- Ge7C (P-43m): PBE+SOC density of states within about 0.4 eV of the Fermi energy 0.127 states/eV per atom